Simulation summary

compound  space group  theory  remark  magnetic moment [Bohr magnetons per atom]
GdK₂F₅  Cmcm  r2SCAN+rVV10  -  0.00
KF·2H2O  Pmc21  PBE  -  0.00
VCrMgO₄  P4₁22  r2SCAN+U  -  0.14
Sn₄SF₆  R3  rev-vdW-DF2  -  0.00
C₅H₂NBrCl₄  P1  r2SCAN+rVV10  -  0.00
Nb₃CuSe₆  P-62m  r2SCAN+rVV10  the magnetic order is undecided  0.06
MoV₂O₈  Pmmn  r2SCAN+rVV10  -  0.00
Ga₂Rh₅Ge  Pbam  r2SCAN  -  0.00
KBO₄H₄  I4₁/a  r2SCAN+rVV10  -  0.00
ThPbF₆  Pmc2₁  r2SCAN+rVV10  -  0.00
Rb2SnTa2O7  Fmm2  r2SCAN  -  0.00
CrBr₂  I4₁/a  r2SCAN+U+rVV10  -  0.00
BaNb₂C₆N₆  P6/mmm  r2SCAN  the magnetic order is undecided  0.24
BeRbAs  C2/m  r2SCAN+rVV10  -  0.00
CsYCdSe3  Cmcm  r2SCAN  -  0.00
Be2PN3  Cc  PBE  -  0.00